Calculated properties

compound & symmetry & method & bulk modulus B_0 [GPa] \\
\hline
Cu3Ni5 & I4/mmm & SevenNet-l3i5 (machine-learned potential) & 171 \\